DFT results

Al2GaInCu4S8 (#38) was studied in PBEsol+D3(BJ) (remark: doubtful: it includes the strain energy of another functional's geometry), where its energy of mixing ΔE_mix (reference states: Cu2InAlS4 and Cu2GaAlS4, both in space group I-42m) equals 3.553 meV/atom.